At the HSE level, Fe1 S2 (No. 205) (lattice parameters set to RuS2 values) (remark: doubtful) shows a calculated bandgap energy of 2.2 eV.

At the r²SCAN level, ε-ZrH2 (No. 139) shows a formation energy from the elements of -0.6 eV per atom. In the lab, it shows a formation enthalpy of -169 kJ/mol (single crystal, 298 K).